Computed values

## hexagonal lithium peroxide
r²SCAN results
density: 2.39 g/cm³
energy above competing phases: -34 meV/atom
cohesive energy: 3.74 eV/atom
expt.: density = 2.297 g/cm³